Simulation summary

## TiMoPd4 [C2/m]
GGA-PBEsol results
lowest optical phonon frequency at Γ (imaginary shown as negative): 117.2 1/cm

## Mo4AlGeC2 [P-6m2]
PET-OMat-S (machine-learned potential) results
lowest optical phonon frequency at Γ (imaginary shown as negative): 72.17 1/cm